{"formula": "Co2MnAl", "sg": "P4/mmm", "xc": "r2SCAN meta-GGA", "density [g/cm³]": 7.12, "energy above competing phases [meV/atom]": 45, "cohesive energy [eV/atom]": 4.39, "states at Fermi level [per eV per atom]": 0.59}
{"formula": "Ba3ZnTiWO9", "sg": "P3m1", "xc": "HSE06 hybrid DFT", "calculated least direct gap [eV]": 4.55, "density [g/cm³]": 7.10, "energy above competing phases [meV/atom]": 2}